Simulation summary

r2SCAN+D4 gives fluorine (R-3m) (at 4 GPa) an electron effective mass m* of 1.37 m_0. PBEsol+SOC predicts that Cs2AlH5 (P4/mmm) has an electron effective mass m* of 0.53 m_0. r2SCAN meta-GGA predicts that tantalum pentoxide (Pbam) (+2% uniaxial strain along [100], other dimensions held) has an electron effective mass m* of 0.73 m_0. MN12-SX predicts that tungsten trioxide (Pm-3m) (remark: doubtful) has an electron effective mass m* of 0.28 m_0. When WO3 (P21/c) is measured, the electron mass is 0.9 m_e (298 K, approximate value).